Task: estimate the r²SCAN result for a neutral scandium monovacancy (V_Sc) in ordered Mg1.5Zn0.5ScAu (space group No. 115) (supercell of 32 atoms).
Answer: mean outward shift of the defect site's first shell of neighbours -0.212 Å and largest shift of a host atom 0.942 Å